Computed values

- HfTiS4 [P-6m2], 1 + 1 superlattice: rev-vdW-DF2 density of states within about 0.4 eV of the Fermi level 0.421 states/eV per atom
- tetragonal W8CoNi [P4/m, #83], 1/1 SL: PBEsol+DMFT largest lasting moment of a d shell in the paramagnet 0.908 μB, largest instantaneous moment of a d shell 1.647 μB, mass enhancement of the quasiparticles 1.591
- triclinic Fe3CuBi2Sb2Te4 [P1, #1], 2/2 SL: r²SCAN (remark: not the ground state) density of states within about 0.4 eV of the Fermi level 0.440 states/eV per atom, spin polarisation near the Fermi level -69.40 %, largest spin moment on one atom 2.958 μB
- orthorhombic VWO4 [Pmn21, #31], 2/2 SL: r²SCAN density 7.215 g/cm³, mean distance to the nearest neighbour 1.911 Å, lattice constant a 2.851 Å, lattice constant b 9.914 Å, lattice constant c 4.866 Å, mean distance from V to its 6 nearest neighbours 1.991 Å
- NiTe, sheet, two layers, parallel, Te over a deeper Te: r²SCAN density of states within about 0.2 eV of the Fermi level 0.735 states/eV per atom
- rock salt YN: r²SCAN formation energy -2.03 eV/atom; vs measured: formation enthalpy = -299.2 kJ/mol, or -1.551 eV/atom (cubic, 298 K)
- MgZnSbN3 [Cm], 1 + 1 superlattice: r²SCAN volume 13.2 Å³/atom
- hexagonal AlTe [P63/mmc, #194]: HSE formation energy -0.26 eV/atom
- hexagonal Ti4GeB2P [P-6m2, #187]: PBEsol+DMFT largest lasting moment of a d shell in the paramagnet 0.097 μB, largest instantaneous moment of a d shell 1.557 μB, mass enhancement of the quasiparticles 1.094
- tetragonal LaCoSiP [P4/nmm, #129]: r²SCAN formation energy -0.97 eV/atom
- tetragonal NaPoSeS [I-4m2, #119], 1/1 SL: r²SCAN volume 25.4 Å³/atom
- Zr4In2AlGa [Cmmm], 1 + 1 superlattice: OFR2 density of states within about 0.4 eV of the Fermi level 0.657 states/eV per atom